Formula	Space group	Method	Result
Ag4PtSe3	P63/mmc	r²SCAN+rVV10	crystal density 9.53 g/cm3; energy relative to competing phases 169 meV atom⁻¹; cohesive energy 3.41 eV per atom; DOS(E$_{F}$) 0.18 per eV per atom
pyrochlore NaSbO$_{3}$	-	r2SCAN	formation energy from the elements -1.75 eV per atom